In5As2Sb3 (R3m), +1.5% biaxial strain in the (11-20) plane by PBEsol -> lowest optical phonon frequency at Γ (imaginary shown as negative) 25.62 cm⁻¹
Sr₂OPo (P4/nmm), +4.5% shear strain between [001] and [110] by HSE06 -> calculated energy gap 2.59 eV
RuRh₄Al₅ (P4/mmm) by SevenNet-0 (machine-learned potential) -> formation energy per atom -1.05 eV atom⁻¹
Rb₂OsO₂F₄ (C2/m) by LDA (remark: doubtful) -> mh* (harmonic average over directions) 8.987 m₀